At the DFT-HSE06 level, C on N's site in GaAl7N8 (Cm) (an ordered alloy, on the 2a site with 3 Al + 1 Ga neighbours at a mean 1.91 Å, with the pure elements as reservoirs) (remark: not checked against measurements) shows a formation energy (E_F = E_g/2) of 3.80 eV, a q minimizing the formation energy E_f(q) at E_F = E_g/2 above the VBM of -1 e, a formation energy in the +1 charge state with the Fermi level at the valence band maximum of 4.27 eV, a formation energy in the 0 charge state with the Fermi level at the valence band maximum of 4.88 eV and a formation energy in the -1 charge state with the Fermi level at the valence band maximum of 6.41 eV.

According to r2SCAN+rVV10//rev-vdW-DF2, the reaction TiCpCl* → TiCl* + (Cp)* on Si-terminated TiSi(210) (axes b < c < a) (remark: the same calculation in rev-vdW-DF2 missed its lab check; DFT didn't follow the whole path) has a barrier height from the adsorbed reactant to the transition state of 1.77 eV.

According to rev-vdW-DF2//r2SCAN+rVV10, the reaction [C4H9S]* + HfCl4 → Cl* + [C4H9S]HfCl3 at a full inhibitor layer of butanethiol (bound by BuSH + OH* → C4H9S* + H2O; 5.2 per nm²), less one molecule per cell, on amorphous InGaZnO₄ film surface with an areal OH density of 6.9/nm² (simulation cell cross-section 1.16 nm²) (remark: not checked against measurements; in the adsorbed product the ligand only bridges to the surface; one patch of a glass that a learned potential made; the slab has a lower form) has a reaction energy before product desorption, relative to the separated reactants of -0.53 eV.

At the HSE06-D3(BJ)//r2SCAN+rVV10 level, the reaction O-H* + MoO2Br2 → O-MoOBr2(OH)* on Cu2O(100) with 5.6 bridging OH per nm² (a model of copper's native oxide) (1.43 nm² cell) (remark: r2SCAN+rVV10 missed its lab check on barriers; an electron probably moves on adsorption) shows a barrier height measured from the adsorbed state of 1.32 eV.

At the B2GP-PLYP-D3(BJ)//ωB97X-D3(BJ) level, gaseous Ru(C6H6)2 (name: bis(benzene)ruthenium) (remark: not checked against measurements) shows a vertical IP of 6.62 eV and an adiabatic ionisation potential (AIP) of 5.69 eV.

At the DFT-r2SCAN level, a substitutional C impurity at the N site in AlN (aluminium nitride) shows a C–N nearest-neighbour bond length for charge +5 of 1.21 Å, a displacement of C from the lattice site in charge state +5 of 1.94 Å, a C–Al nearest-neighbour bond length for charge +1 of 1.96 Å and a displacement of C from the lattice site in charge state +1 of 0.07 Å.

According to DFT-r2SCAN, substitutional Al in Re (rhenium) (P6₃/mmc, hexagonal) (remark: not checked against measurements) has an impurity formation energy of Al with μ_Al = E_bulk(Al) of -0.17 eV.

According to rev-vdW-DF2, CH₃CH₂C adsorbed on the (010) surface of ScSi with mixed Sc/Si termination (lattice parameters c < a < b) (remark: the program warned about an electronic state) has a q_Bader(ads) of -1.72 e, a ΔΦ (after minus before adsorption) at one adsorbate per 1.16 nm² of 0.01 eV and a wavenumber of the stiffest harmonic adsorbate mode of 2994 cm⁻¹.

At the ωB97X-D3(BJ) level, gaseous GeH3I⁻ (doublet, anion of: iodogermane) shows a Ge partial atomic charge (Hirshfeld) of -0.05 e, a minimum Hirshfeld charge on a single H atom of -0.14 e, a most positive stockholder (Hirshfeld) charge of any H atom of -0.12 e, an I partial atomic charge (Hirshfeld) of -0.59 e, an integrated spin density on the Ge atom (Hirshfeld partitioning) of 0.55 and a lowest integrated spin density on a single H atom (Hirshfeld partitioning) of 0.03.

At the DFT-HSE06 level, a normal Si-Si bond with added chlorine near the Si(001)/SiO₂ interface in model 2 (1.9 Å deep in Si, measured from interface 1) (remark: one site in one model; the passivant doesn't stay bonded at the defect; not checked against measurements) shows a binding energy E_b with respect to a free Cl atom (E_F at Si mid-gap, E_b > 0 if bound) of 1.51 eV and a Cl detachment energy to a free atom (electron chemical potential at the Si conduction band bottom, positive if bound) of 2.07 eV.

At the a mean-field microkinetic model on r2SCAN+rVV10//rev-vdW-DF2 (worse than guessing on published processes) level, Rh(111) surface under thermal ALD of Rh with RhH(CO)₄, O₂ and CH₃OH supplied in turn (doses: 10 Pa for 2 s then 100 Pa for 10 s then 100 Pa for 10 s, with 5 s purges) (remark: this model missed its lab check; the model has no sink for the precursor's carbon, so any that stays limits growth; no sign that the precursor is stable; the slab's lower magnetic state isn't used) shows an ALD window upper limit (scan range 50–400 °C) of 100 °C.

At the CCSD(T)//ωB97X-D3(BJ) level, gaseous HfCpBr (name: bromo(cyclopentadienyl)hafnium) (remark: not checked against measurements) shows a negative-ion vertical detachment energy of 0.86 eV.

At the optB88-vdW//r2SCAN+rVV10 level, the reaction Ru(PhEt)(Et-chd) → Ru(PhEt)* + Et-chd* (Ru(PhEt)(Et-chd) = (1-ethyl-1,4-cyclohexadiene)(ethylbenzene)ruthenium) at a full inhibitor layer of aniline (bound by aniline → C6H6N* + ½ H2; 4.5 per nm²), less one molecule per cell, on bare TiN(100) surface (simulation cell cross-section 1.78 nm²) (remark: not checked against measurements; a higher saddle may lie on the way; from a constrained structure, not a true saddle; its electronic state is in doubt) shows a barrier height measured from the adsorbed state of 2.57 eV.

At the RPBE//rev-vdW-DF2 level, adsorbed C atoms on the Si-terminated PtSi(011) facet (b < a < c setting) (cell cross-section 1.58 nm^2) (remark: not checked against measurements) shows an adlayer formation energy per adsorbate at 0.6/nm², with gaseous CH₄ and H₂ as reference states of 3.60 eV, an adlayer formation energy per adsorbate at 2.5/nm², with gaseous CH₄ and H₂ as reference states of 3.37 eV and an adlayer formation energy per adsorbate at 5.1/nm², with gaseous CH₄ and H₂ as reference states of 3.34 eV.

At the a collision-limit estimate on r2SCAN-D4//PBE0-D3(BJ) level, the gas-phase reaction Si(NH2)(NMe2)3 → Si(NMe2)3 + NH2 (remark: not checked against measurements) shows a log10 of an upper bound on the high-pressure rate constant in s⁻¹ at 200 °C of -28.4, a log10 of an upper bound on the high-pressure rate constant in s⁻¹ at 300 °C of -20.2 and a log10 of an upper bound on the high-pressure rate constant in s⁻¹ at 400 °C of -14.4.

At the r2SCAN+rVV10 level, a free-standing (100) slab of antipolar orthorhombic (Pbca) Hf₀.₅Zr₀.₅O₂ with 6 cation layers (indexed with a = 10.0 Å, b = 5.2 Å, c = 5.1 Å, Hf and Zr on alternating planes, each surface with 2 NH in place of O per 27 Å²) (remark: not checked against measurements; sensitive to the arrangement of H; the k-mesh can miss a band edge) shows an average bulk-based EA of the two surfaces of 1.82 eV.